First-principles data

Compound & Case & Theory & Remark & Result \\
\hline
C at the coincidence interface of Rh(111) with β-Si3N4(0001) & one solute atom per 1.56 nm², matched at 25:3 surface cells, rotated by 30°, Si3N4 strained by 2% and 2% & r2SCAN & this method missed its lab check; an idealized interface, with no sites tried inside the Si3N4; the host has moments that may be an artifact & Rice-Wang change in the work of separation per solute atom (negative if embrittling) (solute on the Rh fracture surface) 0.09 eV; change in the work of separation per area (solute on the Rh fracture surface) 0.01 J/m² \\
MeCp-precovered Ir(111) (1.9 ligands/nm²) with adsorbed NH$_2$NH & 1.61 nm² cell & rev-vdW-DF2 & - & shortest bond from adsorbate N to surface Ir 2.11 Å; N-H bond length within the adsorbate 1.03 Å; N-N bond length within the adsorbate 1.45 Å \\